Calculated properties

a-InGaZnO4 obtained at a quenching rate of 3 K ps⁻¹, In atom (bonded to 6 O; 3.12 Å from the defect) at interstitial H (charge +1; as a hydroxyl; nearest metals Ga at 2.5 Å, Ga at 2.5 Å, In at 2.7 Å, In at 2.7 Å and In at 3.0 Å)
functional: r2SCAN meta-GGA
remark: such values missed their lab check, which had only other elements; a learned potential made the glass
¹¹⁵In C_Q: 280 MHz
EFG asymmetry parameter η: 0.23